Simulation summary

La6RhTe2 (space group No. 157), hafnium-for-lanthanum substitution (Hf_{La}) (14-fold site), 1 of 18 replaced by hybrid DFT (HSE06) -> mean density of states in a window of roughly ±0.4 eV centred on EF 0.808 states/eV per atom
Mg5SrZn2 (space group No. 71), indium-for-magnesium substitution (In_{Mg}) (10-fold site), 1 of 15 replaced by v2-sregTM -> mean density of states in a window of roughly ±0.4 eV centred on EF 0.466 states/eV per atom
AlLa6Y (space group No. 123) by WC -> mean density of states in a window of roughly ±0.4 eV centred on EF 1.377 states/eV per atom
Fe4MnNi4Pd (space group No. 99), platinum-for-iron substitution (Pt_{Fe}) (site 2 of 4), x_Pt = 25% by hybrid DFT (HSE06) (remark: doubtful: it relaxed to a cell whose proportions differ from the given one's by over 8%) -> mean density of states in a window of roughly ±0.4 eV centred on EF 0.346 states/eV per atom, spin polarization near the Fermi level -36.83 %, total magnetic moment per cell 18.19 μB, maximum site-projected spin moment 4.199 μB
P4Ru6Y (space group No. 187), neutral ruthenium monovacancy (V_{Ru}) (12-fold site), 33-site supercell by hybrid DFT (HSE06) (remark: doubtful: the average over energy may be far from the value at the Fermi level itself, and can even change the other way) -> mean density of states in a window of roughly ±0.4 eV centred on EF 0.340 states/eV per atom
beta′-RuTa by rVV10 -> mean density of states in a window of roughly ±0.4 eV centred on EF 0.987 states/eV per atom
CN3Ti6 (space group No. 11) by hybrid DFT (HSE06) -> mean density of states in a window of roughly ±0.4 eV centred on EF 0.303 states/eV per atom
Pd2SeS3 (space group P21) by DFT (LDA) -> mean density of states in a window of roughly ±0.4 eV centred on EF 0.233 states/eV per atom
Al3CoCu (space group No. 160), gallium-for-aluminum substitution (Ga_{Al}) (next to 3 Co), 1 of 21 replaced by DFT (r2SCAN) -> mean density of states in a window of roughly ±0.4 eV centred on EF 0.435 states/eV per atom, spin polarization near the Fermi level -27.94 %, total magnetic moment per cell 11.97 μB, maximum site-projected spin moment 1.744 μB
Hf3Se8Ta (space group No. 164), neutral tantalum-on-hafnium antisite (Ta_{Hf}) (site 1 of 2), 36-site supercell by rVV10 -> mean density of states in a window of roughly ±0.4 eV centred on EF 0.342 states/eV per atom
Al2Ga2LaY (space group No. 164), neutral lanthanum monovacancy (V_{La}), 24-site supercell by HSEsol -> mean density of states in a window of roughly ±0.4 eV centred on EF 0.460 states/eV per atom
B2FeNb2 (space group No. 127) by hybrid DFT (HSE06) -> mean density of states in a window of roughly ±0.4 eV centred on EF 0.240 states/eV per atom, spin polarization near the Fermi level -8.44 %, maximum site-projected spin moment 2.871 μB
CIn2La6O (space group No. 225), silicon-for-carbon substitution (Si_{C}), 1 of 4 replaced by mBEEF -> mean density of states in a window of roughly ±0.4 eV centred on EF 0.560 states/eV per atom
Sc4ZrAg3 (space group P4/mmm) by DFT-PBEsol -> mean density of states in a window of roughly ±0.4 eV centred on EF 1.090 states/eV per atom
Li2O3Re (space group No. 167), chromium-for-rhenium substitution (Cr_{Re}), 1 of 8 replaced by DFT-PBEsol (remark: doubtful) -> mean density of states in a window of roughly ±0.4 eV centred on EF 0.247 states/eV per atom, spin polarization near the Fermi level 22.44 %, total magnetic moment per cell 5.194 μB, maximum site-projected spin moment 2.512 μB
WSnS3Se (space group Imm2) by hybrid DFT (HSE06) -> mean density of states in a window of roughly ±0.4 eV centred on EF 0.221 states/eV per atom